DFT results

[r²SCAN+rVV10] La₃OsCl₃ in P2₁/m, Mössbauer hyperfine parameters of 189Os: signed quadrupole coupling constant (QCC) of Os = 18.71 mm/s, EFG tensor eigenvalue V_zz for Os = 26.3 ×10²¹ V/m², quadrupole asymmetry parameter for osmium = 0.64
[DFT (r2SCAN)] Ra₂SrOsO₆ in I4/m, Mössbauer hyperfine parameters of 189Os: signed quadrupole coupling constant (QCC) of Os = -8.51 mm/s, EFG tensor eigenvalue V_zz for Os = -11.9 ×10²¹ V/m², quadrupole asymmetry parameter for osmium = 0.03
[DFT (r2SCAN)] Cs₃Rb₂OsO₆ in C2/m, Mössbauer hyperfine parameters of 189Os: signed quadrupole coupling constant (QCC) of Os = 12.25 mm/s, EFG tensor eigenvalue V_zz for Os = 17.2 ×10²¹ V/m², quadrupole asymmetry parameter for osmium = 0.27
[DFT (r2SCAN)] Y₃Os₄Ge₁₃ in Pm3̄n, Mössbauer hyperfine parameters of 189Os: signed quadrupole coupling constant (QCC) of Os = 2.83 mm/s, EFG tensor eigenvalue V_zz for Os = 3.97 ×10²¹ V/m², quadrupole asymmetry parameter for osmium = 0.00
[r²SCAN+rVV10] Cs₂OsO₂Br₄ in I4/mmm, Mössbauer hyperfine parameters of 189Os: signed quadrupole coupling constant (QCC) of Os = -51.84 mm/s, EFG tensor eigenvalue V_zz for Os = -72.8 ×10²¹ V/m², quadrupole asymmetry parameter for osmium = 0.00
[DFT (r2SCAN)] TlOs(PO4)2 in P-3, 189Os Mössbauer spectrum: signed quadrupole coupling constant (QCC) of Os = -2.88 mm/s, EFG tensor eigenvalue V_zz for Os = -4.05 ×10²¹ V/m², quadrupole asymmetry parameter for osmium = 0.32
[DFT (r2SCAN)] Na₂MnOsO₆ in I4/m, Mössbauer hyperfine parameters of 189Os: signed quadrupole coupling constant (QCC) of Os = -3.66 mm/s, EFG tensor eigenvalue V_zz for Os = -5.14 ×10²¹ V/m², quadrupole asymmetry parameter for osmium = 0.00
[r²SCAN+rVV10] Cs₂OsO₅ in Fmm2, Mössbauer hyperfine parameters of 189Os: signed quadrupole coupling constant (QCC) of Os = -29.82 mm/s, EFG tensor eigenvalue V_zz for Os = -41.9 ×10²¹ V/m², quadrupole asymmetry parameter for osmium = 0.60
[r²SCAN+rVV10] osmium heptafluoride (OsF₇) in P1̄, Mössbauer hyperfine parameters of 189Os: signed quadrupole coupling constant (QCC) of Os = 21.50 mm/s, EFG tensor eigenvalue V_zz for Os = 30.2 ×10²¹ V/m², quadrupole asymmetry parameter for osmium = 0.49
[DFT (r2SCAN)] Rb₂BaOsO₆ in R3̄, Mössbauer hyperfine parameters of 189Os: signed quadrupole coupling constant (QCC) of Os = 0.03 mm/s, EFG tensor eigenvalue V_zz for Os = 0.039 ×10²¹ V/m², quadrupole asymmetry parameter for osmium = 0.00
[DFT (r2SCAN)] Ba₂OsN₄ in P2₁/m, Mössbauer hyperfine parameters of 189Os: signed quadrupole coupling constant (QCC) of Os = 3.00 mm/s, EFG tensor eigenvalue V_zz for Os = 4.22 ×10²¹ V/m², quadrupole asymmetry parameter for osmium = 0.87
[DFT (r2SCAN)] RbFeOsO6 in P312, 189Os Mössbauer spectrum: signed quadrupole coupling constant (QCC) of Os = -9.07 mm/s, EFG tensor eigenvalue V_zz for Os = -12.7 ×10²¹ V/m², quadrupole asymmetry parameter for osmium = 0.01